Simulation summary

Hf_1 on Mo(211) was studied in RPBE (remark: the same calculation in r2SCAN+rVV10 missed its lab check on metal adatoms), where its adsorption energy from the free atom (negative if bound) equals -6.054 eV.